Calculations on WMoIrPt (Pmmm) with PET-OMat-S (machine-learned potential) yield a lowest optical phonon at the zone centre (negative if imaginary) of 82.52 cm⁻¹.

Calculations on cadmium(II) telluride (-2% biaxial strain in the (110) plane) with PBEsol yield a lowest optical phonon at the zone centre (negative if imaginary) of 145.1 cm⁻¹, a mean lattice thermal conductivity at 300 K of 5.729 W/(m K) and a mean lattice thermal conductivity at 300 K with a single isotope of each element of 5.864 W/(m K). Experimentally, unstrained CdTe (F-43m) has a thermal conductivity of 6.3 W/(m K).

Calculations on CdIn2Te2Se2 (C2) with r2SCAN yield a lowest optical phonon at the zone centre (negative if imaginary) of 48.23 cm⁻¹.

Calculations on CsCl-type cobalt monosilicide (+1% uniaxial strain along [001]) with HSE12s yield a lowest optical phonon at the zone centre (negative if imaginary) of 271.9 cm⁻¹.

Calculations on MgHg2ZnTe4 (P-4m2) (on the lattice of CdHg2ZnTe4) with LDA yield a lowest optical phonon at the zone centre (negative if imaginary) of 24.33 cm⁻¹.

Calculations on CaCo2O6 (P-31m) (+0.75% uniaxial strain along [11-20]) with PBEsol yield a lowest optical phonon at the zone centre (negative if imaginary) of 177.3 cm⁻¹.

With r2SCAN+D3(BJ), we obtain for CdI2-type hafnium(IV) sulfide (+1.5% biaxial strain in the (0001) plane) a lowest optical phonon at the zone centre (negative if imaginary) of 154.6 cm⁻¹, a mean lattice thermal conductivity at 300 K of 12.11 W/(m K), a lattice thermal conductivity across the c axis at 300 K of 16.88 W/(m K), a lattice thermal conductivity along the c axis at 300 K of 2.571 W/(m K) and a mean lattice thermal conductivity at 300 K with a single isotope of each element of 12.19 W/(m K).

With PBEsol, we obtain for Ga3AlP2As2 (Fmm2) (+5.4% shear strain between [010] and [001]) a lowest optical phonon at the zone centre (negative if imaginary) of 88.15 cm⁻¹.